{"formula": "LuPd2CdSb2", "sg": "P-4m2, no. 115", "xc": "PBEsol", "density [g/cm³]": 9.39, "DOS at EF [per eV per atom]": 0.34}
{"formula": "TiSn", "sg": "P63/mmc", "xc": "a learned potential, which relaxed it where DFT didn't", "volume of the structure optimised with an ML potential alone [Å^3/atom]": 21.77, "MLIP formation energy of the MLIP-relaxed structure [eV/atom]": -0.156, "ML-predicted energy above hull at the ML-relaxed geometry [meV per atom]": 260}